Simulation summary

Q: What does r²SCAN give for Ca2Rh3Si in R-3m?
A: The enthalpy of formation is -0.74 eV/atom.

Task: estimate the r2SCAN+U result for FeF4 in I4/m.
Answer: enthalpy of formation -2.06 eV/atom

Q: What does r2SCAN+rVV10 give for K2Ni2Br3Cl3 in P63/mmc?
A: The enthalpy of formation is -1.37 eV/atom.

Q: What does r²SCAN give for monoclinic Sr2ScRuO6 in P2_1/c?
A: The enthalpy of formation is -2.77 eV/atom.

Q: What does GGA-PBE give for monoclinic Rb4AuTlSn3 in Cc?
A: The enthalpy of formation is -0.30 eV/atom.

Q: What does r²SCAN give for tetragonal Rb3ZrF7 in P4/mbm?
A: The enthalpy of formation is -3.51 eV/atom.

Task: estimate the r²SCAN result for Fe2CrS4 in Imma.
Answer: enthalpy of formation -0.73 eV/atom

Task: estimate the r2SCAN+rVV10 result for tetragonal palladium dichloride in P4_2/mnm.
Answer: enthalpy of formation -0.65 eV/atom
When PdCl2 (phase not stated) is measured, the formation enthalpy is -45.4 kcal/mol (298 K).

Task: estimate the r²SCAN result for tetragonal Li2ZnO2 in I4_1/acd.
Answer: enthalpy of formation -1.51 eV/atom

Task: estimate the r2SCAN+U result for Fe5V3O12 in R3.
Answer: enthalpy of formation -2.00 eV/atom

Q: What does GGA-PBE give for NpCo2Si2 in I4/mmm?
A: The enthalpy of formation is -0.53 eV/atom.

Q: What does GGA-PBE give for cubic Y2PdBi2 in Pn-3m?
A: The enthalpy of formation is -0.80 eV/atom.

Task: estimate the r2SCAN+rVV10 result for cubic zinc(II) oxide in F-43m.
Answer: enthalpy of formation -1.66 eV/atom
Experiment gives ZnO (zincite, P63mc) a formation enthalpy of -348 kJ/mol (298 K).

Task: estimate the GGA-PBEsol result for NpPt15Al4 in P4/mmm.
Answer: enthalpy of formation -0.65 eV/atom

Q: What does optB86b-vdW give for hexagonal BaCaSn in P6_3/mmc?
A: The enthalpy of formation is -0.67 eV/atom.

Task: estimate the r2SCAN+U result for cubic Co3F4 in Fd-3m.
Answer: enthalpy of formation -1.52 eV/atom